DFT results

Cs2AgNbS4 (Fddd), holes by HSE06+SOC => S (600 K, doping 1e+18 cm⁻³) 751 uV/K, S (600 K, doping 1e+19 cm⁻³) 552 uV/K, S (600 K, doping 1e+20 cm⁻³) 354 uV/K, S (600 K, doping 1e+21 cm⁻³) 159 uV/K
calcium pyrovanadate (Ca2V2O7) (#2), electron carriers by HSE06+SOC (remark: The electrons are so heavy that they may hop rather than move in bands, which the calculation assumes) => S (600 K, doping 1e+18 cm⁻³) -871 uV/K, S (600 K, doping 1e+19 cm⁻³) -672 uV/K, S (600 K, doping 1e+20 cm⁻³) -474 uV/K, S (600 K, doping 1e+21 cm⁻³) -275 uV/K
In2TeSe4 (I4/m), holes by HSE06+SOC => S (600 K, doping 1e+18 cm⁻³) 778 uV/K, S (600 K, doping 1e+19 cm⁻³) 579 uV/K, S (600 K, doping 1e+20 cm⁻³) 381 uV/K, S (600 K, doping 1e+21 cm⁻³) 186 uV/K
Hf3Pd4As4 (hafnium palladium arsenide) (#6), electron carriers by HSE06+SOC => S (600 K, doping 1e+18 cm⁻³) -7 uV/K, S (600 K, doping 1e+19 cm⁻³) -8 uV/K, S (600 K, doping 1e+20 cm⁻³) -15 uV/K, S (600 K, doping 1e+21 cm⁻³) -27 uV/K
LaGeS3 (#14), electron carriers by r2SCAN+SOC => S (600 K, doping 1e+18 cm⁻³) -686 uV/K, S (600 K, doping 1e+19 cm⁻³) -488 uV/K, S (600 K, doping 1e+20 cm⁻³) -294 uV/K, S (600 K, doping 1e+21 cm⁻³) -120 uV/K
CuC4ONH7Cl (#12), holes in the valence band by HSE06+SOC (remark: The holes are so heavy that they may hop rather than move in bands, which the calculation assumes) => S (600 K, doping 1e+18 cm⁻³) 775 uV/K, S (600 K, doping 1e+19 cm⁻³) 576 uV/K, S (600 K, doping 1e+20 cm⁻³) 377 uV/K, S (600 K, doping 1e+21 cm⁻³) 170 uV/K
silver hexafluorotitanate (Ag2TiF6) (#136), electron carriers by r2SCAN+SOC (remark: The electrons are so heavy that they may hop rather than move in bands, which the calculation assumes) => S (600 K, doping 1e+18 cm⁻³) -791 uV/K, S (600 K, doping 1e+19 cm⁻³) -593 uV/K, S (600 K, doping 1e+20 cm⁻³) -395 uV/K, S (600 K, doping 1e+21 cm⁻³) -201 uV/K
Sr3SnSe4 (strontium tin selenide) (#123), holes in the valence band by HSE06+SOC => S (600 K, doping 1e+18 cm⁻³) 480 uV/K, S (600 K, doping 1e+19 cm⁻³) 283 uV/K, S (600 K, doping 1e+20 cm⁻³) 98 uV/K
Cu3AsO4 (#121), holes in the valence band by r2SCAN+SOC (remark: The undoped crystal's own electrons and holes change the coefficient by 10 μV/K or more up to 10²¹ per cm³ at 300 K, up to 10²¹ at 600 K and up to 10²¹ at 900 K, and the second set's often at heavier doping and lower temperature too. Those values, of which some even have their sign reversed, hang on the overlap, and on giving electrons and holes the same relaxation time. r2SCAN can close a real gap. HSE06 gives these bands a gap of 0.39 eV) => S (600 K, doping 1e+18 cm⁻³) -49 uV/K, S (600 K, doping 1e+19 cm⁻³) -49 uV/K, S (600 K, doping 1e+20 cm⁻³) -48 uV/K, S (600 K, doping 1e+21 cm⁻³) -32 uV/K
Ba5Bi2O2 (barium bismuth oxide) (#123), holes in the valence band by HSE06+SOC => S (600 K, doping 1e+18 cm⁻³) 93 uV/K, S (600 K, doping 1e+19 cm⁻³) 189 uV/K, S (600 K, doping 1e+20 cm⁻³) 94 uV/K
ZrRh3B (Pm-3m), electrons by r2SCAN+SOC (remark: The undoped crystal's own electrons and holes change the coefficient by 10 μV/K or more up to 10²⁰ per cm³ at 300 K, up to 10²⁰ at 600 K and up to 10²⁰ at 900 K, and the second set's often at heavier doping and lower temperature too. Those values, of which some even have their sign reversed, hang on the overlap, and on giving electrons and holes the same relaxation time. r2SCAN can close a real gap. HSE06 gives these bands no gap) => S (600 K, doping 1e+18 cm⁻³) -6 uV/K, S (600 K, doping 1e+19 cm⁻³) -8 uV/K, S (600 K, doping 1e+20 cm⁻³) -23 uV/K, S (600 K, doping 1e+21 cm⁻³) -47 uV/K
PbSn3Te4 (lead tin telluride) (#221), holes in the valence band by r2SCAN+SOC (remark: The undoped crystal's own electrons and holes change the coefficient by 10 μV/K or more up to 10¹⁹ per cm³ at 300 K, up to 10¹⁹ at 600 K and up to 10²⁰ at 900 K, and the second set's often at heavier doping and lower temperature too. Those values hang on the overlap, and on giving electrons and holes the same relaxation time. r2SCAN can close a real gap. HSE06 gives these bands no gap) => S (600 K, doping 1e+18 cm⁻³) 62 uV/K, S (600 K, doping 1e+19 cm⁻³) 94 uV/K, S (600 K, doping 1e+20 cm⁻³) 162 uV/K, S (600 K, doping 1e+21 cm⁻³) 68 uV/K
Tl2HgSiSe4 (#121), electron carriers by HSE06+SOC => S (600 K, doping 1e+18 cm⁻³) -521 uV/K, S (600 K, doping 1e+19 cm⁻³) -326 uV/K, S (600 K, doping 1e+20 cm⁻³) -153 uV/K
B-Nb2O5 (C2/c), electrons by r2SCAN+SOC => S (600 K, doping 1e+18 cm⁻³) -738 uV/K, S (600 K, doping 1e+19 cm⁻³) -540 uV/K, S (600 K, doping 1e+20 cm⁻³) -344 uV/K, S (600 K, doping 1e+21 cm⁻³) -168 uV/K
YBiO3 (R3c), electrons by HSE06+SOC => S (600 K, doping 1e+18 cm⁻³) -658 uV/K, S (600 K, doping 1e+19 cm⁻³) -460 uV/K, S (600 K, doping 1e+20 cm⁻³) -266 uV/K, S (600 K, doping 1e+21 cm⁻³) -100 uV/K
Mg2TiSnO6 (magnesium titanium tin oxide) (#146), holes in the valence band by r2SCAN+SOC => S (600 K, doping 1e+18 cm⁻³) 879 uV/K, S (600 K, doping 1e+19 cm⁻³) 680 uV/K, S (600 K, doping 1e+20 cm⁻³) 482 uV/K, S (600 K, doping 1e+21 cm⁻³) 284 uV/K